According to revPBE, WMoN2 (P3m1, No. 156) ((10-10)-plane biaxial strain: -2%) has a calculated E_gap of 0.00 eV.

According to GGA-PBE, In4BP5 (Cm, No. 8) ((001)-plane biaxial strain: +2%) has an average volume per atom of 23.4 Å3/atom.

At the GGA-PBE level, Fe3Co2Ni (Cmmm, No. 65) ((001)-plane biaxial strain: -2%) shows an average volume per atom of 11.4 Å3/atom.

At the GGA-PBE level, Ni6AlSn2 (P-62m, No. 189) shows an average volume per atom of 13.6 Å3/atom.